| Formula | System | Theory | Remark | Result |
|---|---|---|---|---|
| H-terminated Si(110) (apart from the reaction site) | band of the rock of CH3 bonded to Ga (mixed with the rock of CH3 bonded to Si; the highest in wavenumber of 3 such; one mode per cell) at the reacting site after the step Ga(CH3)3(g) → Ga(CH3)2* + CH3* (at two bonded surface atoms (bare Si and bare Si)), 1.3 nm² supercell | DFT-PBEsol | not checked against measurements; the product may have lower forms | IR intensity per cell from the dynamic dipole normal to the surface 3.3 km/mol |
| (101)-oriented alpha-cristobalite SiO$_{2}$ with 4.9 Q3 Si-OH surface sites per nm² | band of the antisymmetric Si-C stretch of CH3 bonded to Si (mixed with the rock of CH3 bonded to Si; one mode per cell) at the reacting site before the step O-SiMe3* + MgCp2 → O-Mg(C5H5)* + Si(C5H5)Me3 (earlier: SiMe3(NMe2) binds at O-H and loses NMe2 as HNMe2), 1.6 nm² supercell | DFT-PBEsol | not checked against measurements; less sure, as it couples to atoms that were held; rough, from few k-points | in-plane IR intensity per cell (x + y) 5.9 km/mol |
| β-Si$_{3}$N$_{4}$(0001) surface terminated with 6.0 NH$_{2}$ and 6.0 NH per nm² | band of the N-H stretch of weakly hydrogen-bonded NH bonded to Hf and Si (one mode per cell) at the reacting site before the step N-Hf(NH2)(NEtMe)2* + NH3 → N-Hf(NH2)2(NEtMe)* + HNEtMe (earlier: Hf(NEtMe)4 binds at N-H and loses NEtMe as HNEtMe, then NH3 replaces the grafted group's NEtMe with NH2, releasing HNEtMe), 1.5 nm² supercell | r2SCAN+rVV10 | not checked against measurements | IR intensity per cell from the dynamic dipole normal to the surface 2.8 km/mol |
| amorphous InGaZnO$_{4}$ with 6.9 OH/nm² | band of the O-H stretch of weakly hydrogen-bonded OH bonded to Ga (one mode per cell) at the reacting site after the step O-HfCl3* + H2O → O-HfCl2(OH)* + HCl (earlier: HfCl4 binds at O-H and loses Cl as HCl), 1.2 nm² supercell | rev-vdW-DF2 | not checked against measurements; one small patch, and a learned potential made the glass; other bonds also changed, which the equation doesn't show; the product may have lower forms | IR intensity per cell from the dynamic dipole normal to the surface 22 km/mol |